Simulation summary

formula	space group	system	functional	remark	surface energy [J m⁻²]
Co2GaSn	Fm-3m	(210) surface	r2SCAN	-	1.3
Ta4NiB	P4/mcc	(100) surface, no spin	r2SCAN	-	2.9
Rb2Te3	Pnma, orthorhombic	(001) surface	r²SCAN+rVV10	-	0.3
CaPbTe2	P4/mmm	(100) surface	r²SCAN+rVV10	-	0.6
O32Si8SnZn15	P1, triclinic	(010) surface	r2SCAN	-	0.7
Co3W	P-6m2, hexagonal	(10-10) surface	r2SCAN	-	2.0
Bi31MnO32Se16	P4mm	(102) surface	r2SCAN	-	0.5
Ba3O9SrTa2	P63/mmc, hexagonal	(10-11) surface	r2SCAN	perhaps lowered by a distortion	1.0
Ti4CN2	Cmcm	(001) surface	r2SCAN	-	2.1
BiS2	C2/m, monoclinic	(20-3) surface	r²SCAN+rVV10	may be polar	0.6
Ba4IrO16Sn11	P1, triclinic	(01-2) surface	r2SCAN	may be polar	0.4
Ge2InNaO6 pyroxene	-	(110) surface	r2SCAN	-	0.9
rocksalt LaSe	Fm-3m, cubic	(100) surface	PBEsol	-	0.6
HfN5Sc4	C2/m, monoclinic	(101) surface	r2SCAN	-	1.5
perovskite CaO3Sn	-	(140) surface	r2SCAN	-	1.5
CdCuGaTe3	Cm, monoclinic	(31-2) surface	r2SCAN	-	0.4
MoFe2B4	Immm	(112) surface	r2SCAN	-	2.0
AgBHg2S4	I-42m, tetragonal	(001) surface	r2SCAN	-	0.2
AgSb3Sn2	Cc, monoclinic	(100) surface	r2SCAN	-	0.5
MnFeGa	P63/mmc	(10-11) surface	r2SCAN	-	1.8
α-As2BaZn2	Pnma, orthorhombic	(111) surface	r²SCAN+rVV10	-	0.8
Cs3Hg4	C2/m, monoclinic	(001) surface	r²SCAN+rVV10	-	0.2
In3Zr	I4/mmm, tetragonal	(001) surface	r2SCAN	-	0.9
Nb5V2	I4/mmm, tetragonal	(110) surface	PBEsol	-	2.3
RhSbSe	P213, cubic	(211) surface	r²SCAN+rVV10	may be polar	1.5
YCo2Ge2	I4/mmm	(103) surface	r2SCAN	-	1.3
InSc	P4/mmm, tetragonal	(211) surface	r²SCAN+rVV10	-	1.4
Ba(O2)2	P-1	(101) surface	r2SCAN	perhaps lowered by a distortion	0.3
La8O48Sb8Ti7Zr	P312, trigonal	(10-10) surface	r2SCAN	may be polar	1.6
CaNi3	R-3m	(10-10) surface	r2SCAN	-	1.5
NaPt3B	P6/mmm	(10-10) surface	r2SCAN	-	1.6
Ti3Pd	Pm-3n	(111) surface	r2SCAN	-	2.1